According to RPBE, MnSe (space group P63/mmc) (+2.4% biaxial strain in the (11-20) plane) (remark: not the ground state) has a magnetic moment of 2.05 μB/atom.
According to LDA, NiCu (space group P-3m1) has a magnetic moment of 0.18 μB/atom.
According to PBE+U, LiFeS2O8 (space group C2/m, No. 12) has a magnetic moment of 0.42 μB/atom.
At the LDA level, La2ScCr (space group Pmm2) shows a magnetic moment of 0.70 μB/atom.
According to PBEsol, CoFe2 (space group Fmmm, No. 69) has a magnetic moment of 2.28 μB/atom.
According to PBE, FeCo3S8 (space group R-3, No. 148) (+2% equibiaxial strain in (0001), other strain components zero) has a magnetic moment of 0.25 μB/atom.
According to PBEsol, CoAg (space group R-3m, No. 166) (+1.5% [0001] uniaxial strain) has a magnetic moment of 0.85 μB/atom.
When unstrained Cu2MnSn (Fm-3m) is measured, the saturation moment per atom is 1.02 μB (printed as average moment per Mn atom). At the optB88-vdW level, Cu2MnSn (space group Cmcm, No. 63) (under biaxial strain of -1.5% in the (100) plane) shows a magnetic moment of 0.86 μB/atom.
In experiments on unstrained FeB (Pnma), the saturation moment per atom is 0.56 μB (extrapolated to 0 K). At the PBEsol level, FeB (space group Pnma, No. 62) (+2% equibiaxial strain in (010), other strain components zero) shows a magnetic moment of 0.58 μB/atom.
According to PBEsol, Ba2FeNbO6 (space group P4/mmm, No. 123) (under biaxial strain of -0.8% in the (110) plane) has a magnetic moment of 0.38 μB/atom.
According to PBEsol, Co3Pd3Sb2 (space group P4mm, No. 99) has a magnetic moment of 0.20 μB/atom.
According to r²SCAN, Mg2RuMnO6 (space group P21/c, No. 14) has a magnetic moment of 0.10 μB/atom.